When CuAl6 (space group C2/m) (at 5 GPa) is calculated with r2SCAN, the volume is 14.5 Å³ per atom.